Calculated properties

Q: What does r²SCAN give for orthorhombic HfFeAl intermetallic (Cmcm, #63)?
A: The formation energy is -0.38 eV/atom.

Q: What does HSEsol give for monoclinic Cs12Hg12InSb11Se36 (Cm, #8)?
A: The formation energy is -0.62 eV/atom.

Task: estimate the r²SCAN result for hexagonal scandium zirconium nitride ScZrN2 (P6_3/mmc, #194).
Answer: formation energy -2.04 eV/atom

Q: What does HSEsol give for monoclinic lead titanium oxide Pb3TiO5 (P2_1, #4)?
A: The formation energy is -1.80 eV/atom.

Q: What does r²SCAN give for hexagonal magnesium niobium nitride MgNbN2 (P6_3/mmc, #194)?
A: The formation energy is -1.12 eV/atom.

Q: What does r²SCAN give for tetragonal barium tantalum oxide BaTa4O6 (P4/mmm, #123)?
A: The formation energy is -2.67 eV/atom.

Task: estimate the r2SCAN+rVV10 result for tetragonal Th4Si3S (I4/mmm, #139).
Answer: formation energy -1.10 eV/atom

Task: estimate the r²SCAN result for orthorhombic Tm5URu6 intermetallic (Immm, #71).
Answer: formation energy -0.57 eV/atom

Task: estimate the r²SCAN result for Nb54S (P4/mmm) (no spin).
Answer: formation energy -0.02 eV/atom

Q: What does r2SCAN+rVV10 give for orthorhombic zirconium iron phosphide ZrFeP (Pnma, #62) (no spin)?
A: The formation energy is -0.99 eV/atom.

Task: estimate the r²SCAN result for cubic HfFe intermetallic (Pm-3m, #221).
Answer: formation energy -0.13 eV/atom

Q: What does r2SCAN+rVV10 give for BaBr4 (P-1)?
A: The formation energy is -1.51 eV/atom.

Task: estimate the r2SCAN+rVV10 result for orthorhombic Sr2OCl2 (Ibam, #72).
Answer: formation energy -2.97 eV/atom

Q: What does r2SCAN+rVV10 give for monoclinic rubidium tin sulfide RbSnS4 (P2_1/c, #14)?
A: The formation energy is -0.71 eV/atom.

Task: estimate the r2SCAN+D4 result for trigonal DyTh2 intermetallic (P-3m1, #164).
Answer: formation energy 0.03 eV/atom

Task: estimate the r²SCAN result for tetragonal samarium palladium gallium antimonide Sm8Pd7GaSb16 (I-4m2, #119) (no spin).
Answer: formation energy -0.90 eV/atom